DFT results

MACE-MPA-0 (machine-learned potential) gives Ba2Ir2O3S (space group No. 6) (remark: doubtful: the cell and its end members may not have kept one structure) an enthalpy of mixing ΔH_mix from the Cmcm end members BaIrO2 and BaIrS2 of 56.77 meV atom⁻¹.